DFT results

Mo diffusion along the coincidence interface of Rh(111) with O-terminated α-quartz SiO2(0001), matched at 13:4 surface cells, rotated by 13.9°, SiO2 strained by -1.5% and -1.5% by RPBE (remark: the same calculation in r2SCAN missed its lab check; an idealized interface; metastable, as the host can rebuild around the defect; not relaxed in its magnetic state) -> diffusion barrier of the Mo interstitial or interstitialcy along [-101] 2.04 eV, diffusion barrier of the Mo interstitial or interstitialcy along [1-21] 2.04 eV